compound; space group; functional; remark; hole effective mass (harmonic mean over directions) [m_0]
Cu2SiS3; Imm2; r2SCAN+D4; doubtful; 1.187
BeHgZn2S4; R3m, #160; vdW-DF2; -; 0.461